[r2SCAN] MgCuGa [Amm2]: modulus of rigidity = 42 GPa, Young's modulus E = 107 GPa
[r2SCAN] Mg₂Ir₃Si [R3̄m], (0001) face: γ_surf = 1.76 J/m²